gaseous AlCl(NHMe) (name: chloro(methylamido)aluminium) was studied in binary-encounter-Bethe (BEB) theory on G0W0 levels//ωB97X-D3(BJ) (remark: not checked against measurements), where its σ_ion (total, electron impact, 10 eV) equals 0.284 Å², its σ_ion (total, electron impact, 12 eV) equals 0.858 Å², its σ_ion (total, electron impact, 15 eV) equals 2.44 Å², its σ_ion (total, electron impact, 20 eV) equals 5.41 Å², its σ_ion (total, electron impact, 30 eV) equals 9.23 Å² and its σ_ion (total, electron impact, 50 eV) equals 12.0 Å².
Within r2SCAN+rVV10, the reaction H2O(g) → O(surface) + H2(g) on Ge(100)-(2×1):Cl (one Cl per dimer atom) with 1.6 O per nm² adsorbed (1.28 nm² surface cell) (remark: this method missed its lab check on metals; a rebuilt layer, which a real surface needn't reach) is found to have an average reaction energy from zero to this coverage of -0.13 eV.
Within DFT (PBEsol), the band of the symmetric Hf-C stretch of CH bonded to two C and Hf (mixed with the skeletal bend at Hf bonded to five C and three O; one mode per cell) at the reacting site before the step O-Hf(C5H5)(OH)2* + H2O → O-Hf(OH)3* + CpH (earlier: HfCp(NMe2)3 binds at O-H and loses NMe2 as HNMe2, then H2O replaces the grafted group's NMe2 with OH, releasing HNMe2 (twice)) on SiO2(101) (α-cristobalite, 4.9 single silanols/nm²) (cell area 1.6 nm²) (remark: such values missed their lab check in r2SCAN+rVV10; less sure, as it couples to atoms that were held) is found to have a harmonic frequency ω of 296 cm⁻¹.
Na/In co-doped rocksalt ZnO with 25% Na and 25% In on the cation sites (fully relaxed, single Zn24Na12In12O48 SQS) was studied in r2SCAN+rVV10, where its effective coordination number around Zn equals 5.2, its mean bond length around Zn equals 2.123 Å, its effective coordination number around In equals 5.9, its mean bond length around In equals 2.177 Å, its effective coordination number around Na equals 5.8 and its mean bond length around Na equals 2.326 Å.
Within r2SCAN molecular dynamics, the recoil ejection of Hf from the surface of rearranged form of bare monoclinic HfO2(001), then modified (added HCl: 0.9 per nm²) (kick along the outward normal to the Hf atom, which has 5 Hf-O and 1 Hf-Cl bonds to the surface and lies 1.97 Å below the highest atom, 1.06 nm² cell at 0 K, one trajectory after a recoil of 17.58 eV, the departing fragment being the kicked atoms with any ligands that hung on them, less any that have broken away) (remark: may be off, as the trajectory didn't conserve energy well) is found to have a μ of the departing fragment within its integration spheres at 112.3 fs of 0.00 Bohr magnetons, a μ of the departing fragment within its integration spheres at 145.3 fs of 0.00 Bohr magnetons, a μ of the departing fragment within its integration spheres at 182.8 fs of 0.00 Bohr magnetons and a μ of the departing fragment within its integration spheres at 224.8 fs of 0.00 Bohr magnetons.
An O atom (bonded to 3 In; to 4 In without the defect; 2.40 Å from the defect) at an O vacancy holding one H (charge +1; as H on metal; the missing O was bonded to 3 In and 1 Ga; nearest metals In at 2.5 Å, In at 2.5 Å, In at 2.7 Å, Ga at 2.7 Å and In at 3.0 Å) in amorphous indium-gallium oxide (1:1 In:Ga) was studied in LAK on r2SCAN geometries (remark: such values missed their lab check; a learned potential made the glass; includes a lasting rearrangement of the glass), where its ¹⁷O quadrupole coupling constant (C_Q) equals 4.05 MHz.
A Zn atom (neighbours O at 1.88, 1.89 and 1.95 Å; nearest metal In at 2.95 Å; 2.12 Å from the defect) at an O vacancy (charge +2; the missing O was bonded to 1 Ga and 3 Zn; nearest metals Zn at 2.1 Å, Zn at 2.3 Å, Ga at 2.9 Å, Zn at 2.9 Å and Zn at 3.4 Å) in amorphous In-Ga-Zn-O (In:Ga:Zn = 1:1:2) was studied in LAK on r2SCAN geometries (remark: such values missed their lab check; a learned potential made the glass), where its ⁶⁷Zn C_Q equals 50.1 MHz and its asymmetry parameter η of the electric field gradient tensor equals 0.41.
the splitting of surface-bound MoO2Cl2 into adsorbed MoOCl2 and one oxygen adatom on the silicon-terminated (112) face of tetragonal MoSi2 precovered with 4.8 chlorine atoms per square nanometer (surface cell area 1.24 nm²) was studied in harmonic transition-state theory on optB88-vdW//rev-vdW-DF2 (remark: the same calculation in rev-vdW-DF2 missed its lab check on clean surfaces' barriers; the surface itself rearranges; the layer rearranges into a higher form than its reference, and a lower one may exist; the saddle has no imaginary mode on a rigid slab; may be too fast, as any rise to the separated fragments isn't counted), where its log10 k_fwd (s⁻¹) at 200 °C equals 9.1, its log10 k_fwd (s⁻¹) at 300 °C equals 9.8 and its log10 k_fwd (s⁻¹) at 400 °C equals 10.2.
Within PBEsol at r2SCAN's lattice, a C–F defect pair (C_{Al}–F_{O}) in sapphire (aluminum(III) oxide) (charge +3, C1 symmetry, local vibrational mode: the 3rd highest of 3, mostly of atoms other than the defect's C and F) (remark: its lab check passed, but had no case like this) is found to have a harmonic frequency ω of 1033 cm⁻¹.
One impact of a neutral 15 eV Ar atom on Si(100)-(2×1), with one F on each dimer atom (incident along the normal, aimed at a point 0.1 Å from the middle of the widest gap between the top atoms, on a line that passes 1.89 Å from Si 1.2 Å below the top and 0.15 Å from Si 2.5 Å below the top, slab at 0 K, depths below the host's highest atom, negative above it) was studied in r2SCAN molecular dynamics (remark: one trajectory, not a mean), where its depth of the incident particle at 1.3 fs equals -3.41 Å, its depth of the incident particle at 8.9 fs equals -2.76 Å, its depth of the incident particle at 16.6 fs equals -2.11 Å, its depth of the incident particle at 24.2 fs equals -1.46 Å, its depth of the incident particle at 31.9 fs equals -0.81 Å and its depth of the incident particle at 39.9 fs equals -0.16 Å.
a 3-layer stack of MoSi2N4 in AbBcBbA BcCaCcB CbBaBbC stacking (sites lettered from the bottom, anions in capitals) was studied in optB86b-vdW (remark: not checked against measurements; this method probably binds layers somewhat too strongly), where its interlayer binding energy per unit area per interface equals 28.12 meV/Å^2.
Within r2SCAN+rVV10, a single Ti adatom at a close-packed step of W(110) (remark: this method missed its lab check on metal adatoms; the slab's magnetism may be an artefact) is found to have an adsorption energy at the step foot, relative to the free atom (negative = bound) of -5.825 eV.
Within hybrid DFT (HSE06), Hf0.75Zr0.25O2 (Pca2₁) doped with Si at 6.25% of the cation sublattice (fully relaxed, one Hf23Zr7Si2O64 special quasirandom structure (SQS), single-domain, x_1 along the long axis and x_3 along P, with P referenced to fluorite) (remark: not checked against measurements) is found to have a piezoelectric stress coefficient e33 of -2.60 C/m², a piezoelectric stress coefficient e31 of -3.57 C/m², a piezoelectric stress coefficient e32 of -1.75 C/m², a piezoelectric stress coefficient e15 of -0.78 C/m² and a piezoelectric stress coefficient e24 of 0.49 C/m².
the surface reaction Si2Cl6(ad) → SiCl2SiCl3(ad) + Cl(ad) on the Si termination of C54-TiSi2(111) in the presence of 5.1 preadsorbed I atoms per nm² (surface cell area 1.36 nm²) was studied in RPBE//rev-vdW-DF2 (remark: the layer rearranges into a higher form than its reference, and a lower one may exist; only an estimate, as no saddle converged), where its transition-state level on the energy profile, with the gas-phase reactant as zero equals 4.02 eV.
An O atom (neighbours Ga at 1.84 Å (which has 4 O), Ga at 2.05 Å (5 O), In at 2.21 Å (6 O), In at 2.43 Å (6 O); 2.68 Å from the defect) at an O vacancy (charge 0; the missing O was bonded to 1 In and 2 Ga; nearest metals Ga at 1.5 Å, In at 2.1 Å, Ga at 2.1 Å, In at 3.0 Å and In at 3.5 Å) in amorphous indium-gallium oxide (2:1 In:Ga) (spectral broadening 1 eV, measured ZnO peak used as the energy calibration standard) was studied in LAK with a full core hole on r2SCAN geometries (remark: such values missed their lab check; a learned potential made the glass), where its rising-edge energy at 0.25 Mb in the O K-edge absorption spectrum equals 532.20 eV, its center of mass of the O K-edge XAS spectrum between 528 and 548 eV equals 538.28 eV, its O K-edge XAS peak position (1st of 2 peaks) equals 534.2 eV and its position of the 2nd of 2 oxygen K-edge absorption peaks equals 540.7 eV.
a free-standing (011) film of 8 cation layers cut from non-polar orthorhombic (Pbcn) Hf0.5Zr0.5O2 (indexed on a 4.9 × 5.7 × 5.2 Å cell, Hf and Zr in alternate planes, with 2 H2O taken up on each face per 38 Å² cell) was studied in r2SCAN on r2SCAN+rVV10 geometries (remark: not checked against measurements; it may have no barrier to the lower form; only metastable), where its energy with respect to the bulk monoclinic (P21/c) phase and isolated H2O at 0 K equals 210.8 meV per cation.